HSE06 hybrid DFT gives the B$_\text{N}$–Mg$_\text{B}$ pair in hexagonal boron nitride (at the measured lattice, charge 0, spin 1/2, about C1 symmetry, nucleus: N with 3 B at 1.42 to 1.47 Å, 2.72 Å from the atom with the most spin) an isotropic ¹⁴N hyperfine coupling a of 0.95 MHz, an axial ¹⁴N hyperfine coupling b (A∥ = a + 2b) of 1.74 MHz, a quadrupole coupling eQVzz/h of ¹⁴N of 0.51 MHz, a field-gradient asymmetry η of 0.55, a net spin on the atom (in its Voronoi cell) of 0.031 electrons and a net s spin on the atom (in its PAW sphere) of 0.001 electrons.

DD-PBE0 on HSE06 geometries gives the In$_\text{Ga}$–V$_\text{Ga}$ pair in α-gallium(III) nitride (charge 0, spin 3/2, about Cs symmetry, nucleus: N with 3 Ga at 1.94 Å, with the most spin) an isotropic ¹⁴N hyperfine coupling a of 10.8 MHz, an axial ¹⁴N hyperfine coupling b (A∥ = a + 2b) of 12.0 MHz, a quadrupole coupling eQVzz/h of ¹⁴N of 3.74 MHz and a net spin on the atom (in its Voronoi cell) of 0.787 electrons.

DD-PBE0 on HSE06 geometries predicts that N on O's site next to a vacancy of In in InGaZnO4 (P2/m) (Ga and Zn ordered in rows, charge +1, spin 1/2, on the In site with 6 O at a mean 2.19 Å and the O site with 1 Ga and 3 In at a mean 2.15 Å, about C1 symmetry, nucleus: N with 2 O at 1.37 to 1.38 Å, part of the defect and with the most spin) has an isotropic ¹⁴N hyperfine coupling a of 44.4 MHz, an axial ¹⁴N hyperfine coupling b (A∥ = a + 2b) of 43.4 MHz, a quadrupole coupling eQVzz/h of ¹⁴N of 5.12 MHz and a net spin on the atom (in its Voronoi cell) of 0.711 electrons.

PBEsol on HSE06 geometries gives the Si$_\text{N}$–Si$_\text{N}$ pair in beta-trisilicon tetranitride (charge +1, spin 1/2, on the N site with 3 Si at a mean 1.73 Å and the N site with 3 Si at a mean 1.73 Å, about C3 symmetry, nucleus: N with 3 Si at 1.78 Å, 2.94 Å from the atom with the most spin) (remark: this charge is never the stable one) an isotropic ¹⁴N hyperfine coupling a of 5.19 MHz, an axial ¹⁴N hyperfine coupling b (A∥ = a + 2b) of 2.96 MHz, a quadrupole coupling eQVzz/h of ¹⁴N of -1.37 MHz and a net spin on the atom (in its Voronoi cell) of 0.059 electrons.

PBEsol on HSE06 geometries predicts that a Bi$_\text{Si}$ center in sinoite (disilicon dinitride oxide) (charge 0, spin 1/2, about C1 symmetry, nucleus: N with 2 Si at 1.69 to 1.70 Å and 1 Bi at 2.12 Å, 3.46 Å from the atom with the most spin) has an isotropic ¹⁴N hyperfine coupling a of 20.2 MHz, an axial ¹⁴N hyperfine coupling b (A∥ = a + 2b) of 3.49 MHz, a quadrupole coupling eQVzz/h of ¹⁴N of -2.52 MHz and a net spin on the atom (in its Voronoi cell) of 0.067 electrons.

PBEsol on HSE06 geometries gives Tc on Al's site in wurtzite AlN (P63mc) (charge +1, spin 1/2, about Cs symmetry, nucleus: N with 3 Al at 1.90 to 1.92 Å and 1 Tc at 1.96 Å, 1.96 Å from the atom with the most spin, mean of 2 alike) an isotropic ¹⁴N hyperfine coupling a of -1.43 MHz, an axial ¹⁴N hyperfine coupling b (A∥ = a + 2b) of 1.93 MHz, a quadrupole coupling eQVzz/h of ¹⁴N of -1.28 MHz and a net spin on the atom (in its Voronoi cell) of 0.031 electrons.

PBEsol on HSE06 geometries predicts that the N$_\text{O}$–N$_\text{O}$ pair in ferroelectric orthorhombic hafnium dioxide (charge +1, spin 1/2, on the O site with 3 Hf at a mean 2.10 Å and the O site with 3 Hf at a mean 2.10 Å, about C1 symmetry, nucleus: N with 1 N at 1.37 Å and 2 Hf at 2.05 to 2.16 Å, part of the defect and with the most spin) (remark: the electron may be partly the host's own) has an isotropic ¹⁴N hyperfine coupling a of 11.9 MHz, an axial ¹⁴N hyperfine coupling b (A∥ = a + 2b) of 25.1 MHz, a quadrupole coupling eQVzz/h of ¹⁴N of -4.27 MHz and a net spin on the atom (in its Voronoi cell) of 0.511 electrons.

PBEsol on HSE06 geometries predicts that Mg on Si's site next to N on C's site in 4H-SiC (P63mc) (4H polytype, charge +1, spin 1, on the hexagonal site of C and the quasi-cubic site of Si, about Cs symmetry, nucleus: N with 3 Si at 1.83 Å and 1 Mg at 2.04 Å, part of the defect, 3.48 Å from the atom with the most spin) has an isotropic ¹⁴N hyperfine coupling a of -0.03 MHz, an axial ¹⁴N hyperfine coupling b (A∥ = a + 2b) of -0.15 MHz, a quadrupole coupling eQVzz/h of ¹⁴N of -2.13 MHz and a net spin on the atom (in its Voronoi cell) of 0.009 electrons.

HSE06 hybrid DFT gives the N$_\text{O}$–Y$_\text{Zr}$ pair in ordered Hf$_{0.5}$Zr$_{0.5}$O$_{2}$ (Pc) (polar orthorhombic phase, Hf and Zr in alternate (001) planes, charge +3, spin 1/2, on the O site with 1 Hf and 2 Zr at a mean 2.11 Å, about C1 symmetry, nucleus: N with 2 O at 1.33 to 1.35 Å, 2 Hf at 2.25 to 2.72 Å and 1 Y at 2.35 Å, part of the defect and with the most spin) an isotropic ¹⁴N hyperfine coupling a of 30.7 MHz, an axial ¹⁴N hyperfine coupling b (A∥ = a + 2b) of 34.3 MHz, a quadrupole coupling eQVzz/h of ¹⁴N of 4.82 MHz, a field-gradient asymmetry η of 0.34, a net spin on the atom (in its Voronoi cell) of 0.546 electrons and a net s spin on the atom (in its PAW sphere) of 0.017 electrons.

PBEsol on HSE06 geometries predicts that Be on C's site next to N on C's site in C (Fd-3m) (charge 0, spin 1/2, about Cs symmetry, nucleus: N with 3 C at 1.50 to 1.51 Å and 1 Be at 1.62 Å, part of the defect, 2.75 Å from the atom with the most spin) has an isotropic ¹⁴N hyperfine coupling a of -1.35 MHz, an axial ¹⁴N hyperfine coupling b (A∥ = a + 2b) of 0.34 MHz, a quadrupole coupling eQVzz/h of ¹⁴N of -4.90 MHz and a net spin on the atom (in its Voronoi cell) of 0.004 electrons.